Calculated properties

amorphous SiO2 surface with an OH density of 4.1 nm⁻², reaction O-[C6H15Si]* + Hf(NMe2)4 → O-Hf(NMe2)3* + [C6H15Si]NMe2 (Hf(NMe2)4 = tetrakis(dimethylamido)hafnium) at a full inhibitor layer of butyl(dimethylamino)dimethylsilane (bound by SiMe2(nBu)(NMe2) + H* → SiC6H15* + C2H7N; 2.1 per nm²), 1.45 nm² periodic slab, gas held at 10 Pa | transition-state theory on ωB97M-V//r2SCAN+rVV10 (remark: not checked against measurements; from a constrained structure, not a true saddle; one patch of a glass that a learned potential made; the slab has a lower form; the true top may be higher; with estimated vibrations) | log10 of the rate constant of the reaction from the adsorbed state in s⁻¹ (250 °C) -6.0
non-crystalline Si3N4 with 4.3 surface NH2 and 4.3 surface NH per square nanometer, reaction [C5H7O2]* + Hf(NEtMe)4 → NEtMe* + [C5H7O2]Hf(NEtMe)3 (Hf(NEtMe)4 = tetrakis(ethylmethylamido)hafnium) at a full inhibitor layer of acetylacetone (enol) (bound by Hacac + NH2* → C5H7O2* + NH3; 3.4 per nm²), less one molecule per cell,, 1.16 nm² periodic slab, gas held at 10 Pa | transition-state theory on ωB97M-V//r2SCAN+rVV10 (remark: not checked against measurements; crowded by its periodic images; from a constrained structure, not a true saddle; its edge-sharing tetrahedra may be unusually reactive; one patch of a glass that a learned potential made; the slab has a lower form; with estimated vibrations) | log10 of the rate constant of the reaction from the adsorbed state in s⁻¹ (250 °C) -24.1